First-principles data

According to DFT (PBEsol), ordered CdSe0.6Te0.4 [Imm2, no. 44] (-0.8% biaxial strain in the (010) plane) has a ΔE vs. the undeformed cell of 0.875 meV atom⁻¹ and an average of the two in-plane principal stresses (tension taken as positive) of -0.575 GPa.